Computed values

With r2SCAN, we obtain for SnO2 (P42/mnm) with As on 2.08% of the Sn sites (5.7×10²⁰ cm⁻³) (periodic array of neutral dopants, at the undoped r2SCAN lattice, no spin-orbit coupling) (remark: not checked against measurements) a change in VBM energy due to doping, with the host atom cores as reference of -0.002 eV, a Bloch spectral weight of the VB edge of 99 %, an arsenic character of the valence band edge of 0.0 %, a change in CBM energy due to doping, with the host atom cores as reference of -0.180 eV, a remaining spectral weight at the bottom of the conduction band of 94 % and a proportion of the CBM wavefunction residing on As of 3.9 %.
Calculations on a defect pair of a substitutional sulfur dopant and interstitial hydrogen in diamond (carbon) (μ_tot(q = 0) = 1 μB, μ_tot(q = -1) = 0 μB) with r2SCAN (remark: one charge would lose its carrier to a band) yield a configuration coordinate displacement ΔQ for the 0/-1 transition of 0.64 amu^½ Å and a maximum atomic displacement between charge states 0 and -1 of 0.09 Å.
Calculations on chlorine replacing aluminum at a Σ5 (210)[001] symmetrical tilt boundary in CsCl-structured RuAl (with 0.84 solute atoms per square nanometre) with r2SCAN (remark: not checked against measurements) yield a segregation energy from the same sort of site in bulk RuAl (negative if bound) at the most stable site of -1.14 eV.
With r2SCAN, we obtain for an ordered alloy formed by replacing 1 out of every 16 Mo atoms with Ir in molybdenum (Mo) (Im-3m, cubic) (neutral Mo15Ir supercell, space group Pm-3m, uniaxial tension along [100], transverse stresses relaxed) (remark: not checked against measurements; earlier instabilities weren't tested) an ideal tensile strength (first maximum of the true stress) of 25.3 GPa, an engineering tensile strain at peak stress of 12.5 % and a relative change in ideal tensile strength (ITS) compared with the undoped material of -19.8 %.
Calculations on the aqueous cleavage of the Sn-O bond of Sn(CH3)2(OH)-OSn(OH)2CH3 (a cluster model of a tin-oxo resist) by HF (3 further explicit waters, etchant at 1 mol/L, a path on which the metal first binds the new group) with LC-ωPBE-D3(BJ)/SMD//B3LYP-D4 (remark: this method missed its lab check; no saddle was found, so a constrained structure stands in for it; includes the metal's uptake of water; the metal may hold too few waters; forms with a further bridge, which can be much lower, were left out) yield a Gibbs energy of the third transition state relative to the separated reactants (Sn-O forms and Sn-O breaks, 25 °C) of -5.3 kJ/mol.
With HSE06 (partly with r²SCAN force constants) + T-matrix and Boltzmann transport, we obtain for a gold-for-hafnium substitution in m-hafnium dioxide (defect charge -3, off-center Au resembling an interstitial next to a vacancy, scattering by free carriers excluded, 1e20 defects per cm³) (remark: the same calculation in r2SCAN missed its lab check on dopants that give free carriers; the defect's scattering is probably a little low; the host's anharmonic force constants fit less well than usual) an avg. phonon-defect scattering rate (ΔIFC only, f = 1.5 THz) of 50 ns⁻¹, an avg. phonon-defect scattering rate (ΔIFC only, f = 2 THz) of 170 ns⁻¹, an avg. phonon-defect scattering rate (ΔIFC only, f = 3 THz) of 120 ns⁻¹, an avg. phonon-defect scattering rate (ΔIFC only, f = 4 THz) of 110 ns⁻¹, an avg. phonon-defect scattering rate (ΔIFC only, f = 6 THz) of 140 ns⁻¹ and an avg. phonon-defect scattering rate (ΔIFC only, f = 8 THz) of 160 ns⁻¹.
Calculations on CHCHCH* → CHCHC* + H* on the Si-terminated Mo5Si3(110) surface with rev-vdW-DF2 (remark: this method missed its lab check; the barrier may be too low, as DFT didn't follow the whole path; the barrier may be far too high, as the path may not begin at the reactant's lowest pose) yield an intrinsic activation energy of the surface step, from the adsorbed reactant of 1.08 eV.
Calculations on one impact of a neutral 25 eV Ar atom on Si(100)-(2×1), with one H on each dimer atom, after adding 2.5 HCl per nm² (incidence ⊥ surface, H 0.89 Å off the incident axis at depth 0.8 Å, Si 0.40 Å off it at depth 2.1 Å, slab T = 0 K, depth from the top host atom (+ below, − above)) with r²SCAN molecular dynamics (remark: one trajectory, not a mean) yield a kinetic energy of the substrate at t = 394.2 fs of 7.41 eV and a kinetic energy of the substrate at t = 434.8 fs of 9.03 eV.
With r²SCAN+rVV10, we obtain for the etch step CH3F(g) → CH3 (on 2 Cu) + F (on 2 Cu) (CH3F breaking its C-F bond) on bare Cu(110) surface (cell area 1.08 nm²) (remark: its electronic state is in doubt) a transition-state Bader charge of the reacting Cu atom of 0.25 e, a transition-state Bader charge of the reacting C atom of 0.00 e and a transition-state Bader charge of the reacting F atom of -0.69 e.
Calculations on the initial complex formed between MoO2(NH2)Cl and NH3 in the gas phase before protolytic cleavage to MoO2(NH2)2 and HCl (S = 0) with ωB97X-D3(BJ) yield a H–Cl separation for the bond created by the reaction of 2.93 Å and a Mayer bond order of the H–Cl bond formed in the reaction of 0.00.
With PBE0-D3(BJ) on r²SCAN+rVV10 geometries, we obtain for the reaction S-S + NH3 → S-NH2 + H-S of one molecule with one S-S bond in glassy GeS2 (at one 2.06 Å bond picked as typical, with the attacked S bonded to 2 S, and the leaving S to 1 S and 1 Ge at an angle of 96° to the bond) (remark: the same calculation in r2SCAN+rVV10 missed its lab check on reaction energies; a learned potential made the glass) an energy of the product minus that of the free molecule plus the empty glass of 0.19 eV.
Calculations on the etch step *NiBr + *Br → NiBr2(g) (the Ni is an adatom, and takes Br from the terrace) on Br-covered Ni(111) (4.8 Br atoms per nm² on the terrace) (cell area 0.83 nm²) with rev-vdW-DF2//r²SCAN+rVV10 (remark: not checked against measurements; another form of the site takes a further ligand with no barrier; the open-shell product is less sure) yield an overall barrier including desorption (largest rise from any state to a later one) of 3.11 eV.